| Formula | Symmetry | Theory | Result |
|---|---|---|---|
| Ba2CaV2O8 | R-3m | r²SCAN | electron effective mass 2.40 m_e |
| Tl2Ag2PuSe4 | C2/m | r2SCAN+rVV10 | elastic constant (C44) 15.4 GPa; elastic constant (C55) 16.2 GPa; elastic constant (C66) 16.2 GPa; elastic constant (C15) 0.3 GPa; elastic constant (C25) 2.4 GPa; elastic constant (C35) -0.1 GPa |
| RbV2WO8 | C2/m | r2SCAN+U | sizes of spin moments (with spin-orbit coupling, V) 0.17 μB; sizes of spin moments (with spin-orbit coupling, W) 0.34 μB |
| KNd2CuS4 | Cmcm | r²SCAN | electron mass (along a) 0.32 m_e; electron mass (along b) 0.90 m_e; electron mass (along c) 2.5 m_e |
| Au5Bi2Sb2 | C2/m | r2SCAN+rVV10 | resistivity times mean free path along worst axis 22.9 ×10⁻¹⁶ Ω m² |
| Nb3CSe3 | P21/m | r²SCAN | calculated band gap 0.0 eV |
| TiMnSb | P4/nmm | r²SCAN | elastic constant (C11) 131 GPa; elastic constant (C12) 76.0 GPa; elastic constant (C13) 50.3 GPa; elastic constant (C33) 166 GPa; elastic constant (C44) 32.8 GPa; elastic constant (C66) 79.4 GPa |
| Li4TlBr5 | P3m1 | r2SCAN+rVV10 shifted to the HSE06 gap | refractive index at 589 nm (across c) 1.82; refractive index at 589 nm (along c) 1.86 |
| Ni2FeS4 | Fd-3m | r²SCAN | nearest neighbours (Fe–S) 2.24 Å; nearest neighbours (Ni–S) 2.32 Å |
| Sc3CoPd2 | P4/mmm | r²SCAN | electrons per atom (filled shells, Sc 3d) 1.8; band centre from the Fermi level (filled shells, Sc 3d) -2.19 eV; electrons per atom (filled shells, Co 3d) 7.9; band centre from the Fermi level (filled shells, Co 3d) -2.04 eV; electrons per atom (filled shells, Pd 4d) 9.3; band centre from the Fermi level (filled shells, Pd 4d) -3.68 eV |
| CsNa(ClO4)2 | R-3m | HSE06 | calculated least direct gap 7.83 eV; calculated band gap with spin-orbit coupling 7.83 eV |
| Rb2AgCuCl6 | I4/mmm | r2SCAN+U+rVV10 | states at the Fermi level per eV per atom of its element (Ag 4d) 0.38; states at the Fermi level per eV per atom of its element (Cu 3d) 0.17; states at the Fermi level per eV per atom of its element (Cl 3p) 0.17 |
| KNa2Sn2Br7 | Imm2 | HSE06 | calculated band gap 1.5 eV |
| Tl2Cd(TeO3)2 | C2/m | r2SCAN+rVV10 | electron mass (along b) 0.39 m_e; electron mass (at 7° from a) 0.58 m_e; electron mass (at 7° from the normal to the ab plane) 1.6 m_e |
| CuIn4 | P4/mmm | r²SCAN | unscreened plasma energy of free electrons 7.81 eV; least unscreened plasma energy over polarisations 7.74 eV; lowest plasmon 11.49 eV; plasmonic quality −ε1/ε2 at 633 nm 1.4; sunlight absorbed by an opaque piece 17 %; daylight through a 10 nm film 16 % |
| BaSi2O2N2 | Cmc21 | r²SCAN | nearest neighbours (Si–O) 1.61 Å; nearest neighbours (Si–N) 1.74 Å; nearest neighbours (Ba–O) 2.76 Å |
| SrAg4Al4 | I4/m | r²SCAN | plasma frequency 3.31 eV; rms Fermi velocity 6.90 ×10⁵ m/s; resistivity times mean free path 33.5 ×10⁻¹⁶ Ω m²; lowest plasma frequency 2.81 eV; highest plasma frequency 4.13 eV; resistivity times mean free path along best axis 23.4 ×10⁻¹⁶ Ω m² |
| TaMoS4 | Cm | r2SCAN+rVV10 | electron effective mass 1.00 m_e |
| Li3BaFeN3 | R-3 | r²SCAN | electrons per atom (filled shells, Ba 5p) 5.9; band centre from the valence band top (filled shells, Ba 5p) -13.01 eV; electrons per atom (filled shells, Fe 3d) 6.2; band centre from the valence band top (filled shells, Fe 3d) -3.00 eV; electrons per atom (filled shells, N 2p) 4.5; band centre from the valence band top (filled shells, N 2p) -2.80 eV |
| RuRhAl2 | Fm-3m | r²SCAN | plasma frequency 6.54 eV; rms Fermi velocity 9.46 ×10⁵ m/s; resistivity times mean free path 10.9 ×10⁻¹⁶ Ω m² |
| Y6Pt2Al | Immm | r²SCAN | interband ε2 (3 eV) 9.5; interband ε2 (5 eV) 7.4 |
| CuTa4Se8 | P63/mmc | r²SCAN | states at the Fermi level 0.37 per eV per atom |
| Li3Au4Al | I4/mmm | r²SCAN | states at the Fermi level 0.24 per eV per atom |
| MnCr2SnO6 | R3 | r2SCAN+U | bulk over shear modulus 2.13; longitudinal sound speed 7.46 km/s; transverse sound speed 4.01 km/s; mean sound speed 4.47 km/s; Debye temperature 604 K; minimum lattice thermal conductivity 1.8 W/(m K) |